Calculated properties

Compound	Symmetry	Functional	Result
RbNaSe3	Cmc2_1, No. 36	r2SCAN+rVV10 shifted to the HSE06 gap	index of refraction along a at a wavelength of 589 nm 3.06; index of refraction for b-polarized light (589 nm) 2.13; refractive index n in the crystallographic c direction at λ = 589 nm 3.12
Y2RuIrIn	Imm2, No. 44	r2SCAN meta-GGA	stiffness matrix element C44 25.0 GPa; stiffness matrix element C55 23.0 GPa; stiffness matrix element C66 49.0 GPa
MgCdZn2Te4	I-42m, No. 121	r2SCAN+rVV10	VB1–VB2 splitting 0.00 eV
Ca4N2Se	Cmcm, No. 63	r2SCAN meta-GGA	ΔHf -1.32 eV atom⁻¹
Pd8BiTe2	C2/m, No. 12	r2SCAN meta-GGA	tellurium 5s occupation number per atom 1.8; occupied Te 5s band centre relative to EF -12.45 eV; tellurium 5p occupation number per atom 4.0; occupied Te 5p band centre relative to EF -4.85 eV
ZnMo2O4	Fd-3m, No. 227	r2SCAN+U	rate of change of the band gap with pressure 21.2 meV/GPa; calculated volume deformation potential of the band gap aV -3.58 eV; calculated logarithmic volume derivative of the minimum direct bandgap -3.50 eV; logarithmic volume derivative of the magnetic moment 0.39; inverse volume compressibility 169 GPa
Cs2CaThTe4	P2/m	r2SCAN+rVV10	occupied Te 5s band centre relative to the VBM -9.78 eV; tellurium 5p occupation number per atom 4.9; occupied Te 5p band centre relative to the VBM -1.25 eV
MgCr2Sb2(PO4)4	P-1, No. 2	r2SCAN+U	Weiss constant θ 3.0 K